DFT results

With WC, we obtain for Zr2ScRhCu2Al3 (space group Amm2) (remark: doubtful: it includes the strain energy of another functional's geometry) an energy relative to the composition-weighted average of Zr3RhCu2Al3 and Sc3RhCu2Al3 in their P-62m forms of 6.067 meV/atom.